Calculated properties

crystal & symmetry & system & theory & remark & result \\
\hline
tetragonal In2CuMnS4 & I-42m, #121 & Tl-for-In substitution (Tl_In), 1/8 substitution & PBEsol & - & DOS near EF (about ±0.4 eV) 0.297 states/eV per atom; spin polarization ratio near the Fermi energy -56.71 %; cell spin magnetic moment 18.44 Bohr magnetons; highest spin moment of any atom 3.849 Bohr magnetons \\
cubic Ba2TiRuO6 & Fm-3m, #225 & neutral Ru vacancy defect (Vac_Ru), 40-atom cell, chemical potentials of the pure elements & vdW-DF3-opt1 & - & formation energy E_f 5.05 eV \\
Fe2RhAu & - & (100) film, about 8 Å thick ({110} on the underlying tetragonal axes), with Ag for the outermost Au & PBEsol+DMFT & - & largest long-lived d-shell local moment in the paramagnetic state 2.788 Bohr magnetons; highest instantaneous on-site magnetic moment of the d electrons 2.925 Bohr magnetons \\
tetragonal ReGaSi(110) surface & P4/nmm, #129 & slab thickness = 4.5 Å & WC & doubtful: it includes the strain energy of another functional's geometry & surface energy per unit area 2.20 J m-2 \\
tetragonal Zr8Si(001) surface & I4/mmm, #139 & slab thickness = 6.3 Å & PBEsol & - & surface energy per unit area 1.70 J m-2 \\
HfMoSn3Se10 & Cm & sheet, 1 layer & rVV10 & - & E_form -0.36 eV atom⁻¹ \\
orthorhombic ZrTaNi4Si4 & Cmmm, #65 & - & PET-OMat-S (machine-learned potential) & - & transverse elastic wave velocity in the polycrystal 2.985 km s⁻¹; Debye characteristic temperature from elastic data 420.7 K \\
Ta5VPt2 & P-4m2 & Ni substituting for Pt, 1 in 8 & PBEsol & - & substitutional energy 1.35 eV \\
triclinic AgAu3Hg4SeS3 & P1, #1 & - & PBEsol & - & direction-averaged hole mass mh (harmonic mean) 0.227 m_0; energy of mixing ΔE_mix (reference states: AgAu3Hg4S4 and AgAu3Hg4Se4, both in space group P-1) 1.325 meV atom⁻¹ \\
PdFeTe2 & P-3m1 & (11-20) surface, 8.0 Å film & r2SCAN+rVV10 & - & work function φ 4.89 eV \\
monoclinic silver metaborate (AgBO2) & C2/c, #15 & (001) surface, slab thickness = 3.8 Å & PBEsol & - & surface energy per unit area 0.57 J m-2 \\
tetragonal Pt2CuAl3 & P-4m2, #115 & neutral Al-on-Pt antisite (Al_Pt) (next to 6 Al and 2 Cu), 24-atom simulation cell & r2SCAN & - & mean outward relaxation of the nearest neighbours around the defect 0.053 Å; largest host-atom relaxation distance 0.196 Å \\
tetragonal ordered MgSn0.5Si0.5N2 & I-4, #82 & (001) biaxial strain, ε∥ = -1.5% & HSE06 & - & theoretical largest spacing between adjacent energy levels near the Fermi level 3.515 eV; theoretical highest occupied to lowest unoccupied eigenvalue gap 3.515 eV \\
orthorhombic CuAsSe2 & Pnma, #62 & free-standing 2D crystal, 1L nanosheet & r2SCAN+rVV10 & - & E_form -0.03 eV atom⁻¹ \\
sinoite (disilicon dinitride oxide) & - & - & r2SCAN & - & theoretical largest spacing between adjacent energy levels near the Fermi level 5.630 eV; theoretical highest occupied to lowest unoccupied eigenvalue gap 5.630 eV \\
orthorhombic ordered Na0.25Li0.75S & C222, #21 & - & vdW-DF3-opt1 & - & E_form -0.97 eV atom⁻¹ \\
orthorhombic ordered InP0.25As0.75(100) surface & Pmn2_1, #31 & slab thickness = 8.5 Å & HSE06 & - & surface energy per unit area 0.57 J m-2 \\
orthorhombic SrNiAl2 & Cmcm, #63 & - & PBEsol & - & lowest zone-centre optic mode frequency (negative when imaginary) 82.43 cm⁻¹ \\
Zn2Ga3Al3 & Immm & (010) surface, 9.9 Å film & vdW-DF3-opt2 & - & work function φ 4.57 eV \\
tetragonal ordered Zr2Ge0.5Si0.5(101) surface & P4/mcc, #124 & slab thickness = 4.1 Å & r2SCAN & - & work function φ 3.50 eV \\
rhombohedral RbAlSbH(11-20) surface & R3m, #160 & slab thickness = 13.1 Å & HSE06 & - & electron affinity 2.34 eV \\
monoclinic Zr2NiGe2 & C2/m, #12 & Pd-for-Ni substitution (Pd_Ni), 1/6 substitution & r2SCAN & - & unit-cell parameter a 9.956 Å; cell length b 3.975 Å; unit-cell edge length c 9.716 Å; average nearest-neighbor distance at the 4-coordinate dopant site 2.478 Å; atomic volume change ΔΩ/Ω0 1.198 % \\
orthorhombic La2OS2 & Cmc2_1, #36 & - & PBEsol & - & bulk modulus K 81 GPa \\
orthorhombic Pt2PdAl & Fmmm, #69 & Ga-for-Al substitution (Ga_Al), 1/8 substitution & r2SCAN & - & substitutional energy 0.88 eV \\
monoclinic ordered Sn0.0625Ge0.125Si0.8125 & Cm, #8 & neutral Si-on-Ge antisite (Si_Ge) (next to 1 Ge, 2 Si and 1 Sn), 32-atom simulation cell & TPSSh & - & theoretical largest spacing between adjacent energy levels near the Fermi level 0.697 eV; theoretical highest occupied to lowest unoccupied eigenvalue gap 0.697 eV \\
monoclinic Y4CoAg(100) surface & C2/c, #15 & slab thickness = 4.1 Å & MACE-MPA-0 (machine-learned potential) & - & surface energy per unit area 1.14 J m-2 \\
alpha-nickel(II) molybdate & C2/m, #12 & N-for-O substitution (N_O) (site 3 of 5), doped with 3.12% nitrogen & HSE06 & - & theoretical highest occupied to lowest unoccupied eigenvalue gap 1.861 eV; cell spin magnetic moment 15 Bohr magnetons; highest spin moment of any atom 1.715 Bohr magnetons \\
monoclinic ordered W0.25Mo0.75S0.25Se1.75 & Pm, #6 & neutral Mo vacancy defect (Vac_Mo) (site 2 of 3), 24-atom simulation cell & DD-PBE0 & doubtful & theoretical largest spacing between adjacent energy levels near the Fermi level 0.448 eV; theoretical highest occupied to lowest unoccupied eigenvalue gap 0.448 eV \\
cubic Ba6Sr2Pd & Fm-3m, #225 & neutral Sr-on-Ba antisite (Sr_Ba), 36-atom cell, chemical potentials of the pure elements & PBEsol & - & formation energy E_f -0.04 eV \\
PdSnSe4 & - & neutral Se-on-Sn antisite in a sheet, 36-atom cell & r2SCAN & - & z_max − z_min of the atomic positions 3.006 Å; mean outward relaxation of the nearest neighbours around the defect -0.034 Å; largest host-atom relaxation distance 0.048 Å \\
InAl3GaBP6 & Cm & - & HSEsol & doubtful: it includes the strain energy of another functional's geometry & energy of mixing ΔE_mix (reference states: InGa4BP6 and InAl4BP6, both in space group Cm) 0.165 meV atom⁻¹ \\
hexagonal Pd6AlSn2(10-10) surface & P-62m, #189 & slab thickness = 12.1 Å & SG4 & - & work function φ 4.53 eV \\